Computed values

Au diffusion along the coincidence interface of Cu(111) with Si-terminated 3C-SiC(111), near-coincidence 13:9 cell, rotated through 13.9°, SiC layer under -1.4% and -1.4% in-plane strain | PBEsol (remark: the same calculation in r2SCAN missed its lab check; an idealized interface) | activation energy for migration of the Au–vacancy pair on Cu sites along [-101] 0.91 eV | activation energy for migration of the Au–vacancy pair on Cu sites along [1-21] 0.91 eV